Simulation summary

We ran r2SCAN-L on I substituting for S in TaSnSSe3 in P3m1 (1 in 4) (remark: doubtful: it includes the strain energy of another functional's geometry) and found that its ΔE_sub is -0.08 eV.